When a Zn atom (bonded to 4 O; 3.66 Å from the defect) at interstitial H (charge -1; as H on metal; nearest metals Zn at 1.6 Å, Zn at 1.7 Å, In at 3.2 Å, In at 3.2 Å and Ga at 3.3 Å) in non-crystalline InGaZnO4 is calculated with DFT-r2SCAN (remark: not checked against measurements; a learned potential made the glass; usually not the lowest form at this charge; without the cell's charged background, about 0.2 eV higher per unit of positive charge; with the core hole its sign may differ), the initial-state ΔBE(Zn 1s) vs. the Zn mean in the defect-free film is 0.24 eV and the Zn 1s BE shift (initial state only, same atom, defective minus pristine) is -0.03 eV.